Computed values

ScTiCu4In2 (P4/mmm, #123) was studied in AM05, where its heat of formation equals -0.25 eV atom⁻¹.

Within vdW-DF3-opt1, CaMg3Bi2N6 (P1) is found to have a heat of formation of -0.29 eV atom⁻¹.

Within HSE06 hybrid DFT, Ta2RuCN2 (Pm, #6) is found to have a heat of formation of -0.27 eV atom⁻¹.

Within r2SCAN+D3(BJ)-ATM, CaGeP2O8 (C2/m) is found to have a heat of formation of -2.55 eV atom⁻¹.

La4AuGa (P4/mmm, #123) was studied in WC, where its heat of formation equals -0.40 eV atom⁻¹.

Ba3As2P (P-62m, #189) was studied in PET-OMAD-S+D3(BJ) (machine-learned potential), where its heat of formation equals -1.06 eV atom⁻¹.

B4PAs2Sb (R3m) was studied in MS2 (remark: doubtful: it includes the strain energy of another functional's geometry), where its heat of formation equals -0.02 eV atom⁻¹.

Within DFT (PBEsol), Hf2TaSn (Ama2) is found to have a heat of formation of -0.16 eV atom⁻¹.

Within DFT-LDA, ZrWN (Imma, #74) is found to have a heat of formation of -0.95 eV atom⁻¹.

Pt2ZnB (Imma, #74) was studied in r2SCAN meta-GGA, where its heat of formation equals -0.18 eV atom⁻¹.

Within MACE-MPA-0 (machine-learned potential), HfZrTiTeS5 (P1, #1) (remark: doubtful: it includes the strain energy of another functional's geometry) is found to have a heat of formation of -1.34 eV atom⁻¹.

LaZrCo2 (P4/mmm, #123) was studied in MACE-MPA-0 (machine-learned potential), where its heat of formation equals -0.12 eV atom⁻¹.

Within DFT-LDA, Ni2CuIn (P4/mmm, #123) is found to have a heat of formation of -0.11 eV atom⁻¹.

Ca3SeTe2 (P-3m1, #164) was studied in DFT (PBEsol), where its heat of formation equals -1.77 eV atom⁻¹.

Within rSCAN, magnesium indium selenide (P-42m, #111) (remark: doubtful: it includes the strain energy of another functional's geometry) is found to have a heat of formation of -0.92 eV atom⁻¹.

Within r2SCAN meta-GGA, RuPtP (F-43m) is found to have a heat of formation of -0.54 eV atom⁻¹.